| Formula | Symmetry | Functional | Result |
|---|---|---|---|
| CsAgCdTe2 | I-4m2 | PBEsol | C13 14.90 GPa; C33 32.00 GPa; C44 0.94 GPa; median optical excitation energy 4.130 eV; ν (Hill average) 0.399 |
| Al3InS4F4 | P3m1 | rVV10 | C13 26.25 GPa; C33 32.58 GPa; C44 11.95 GPa; ν (Hill average) 0.309 |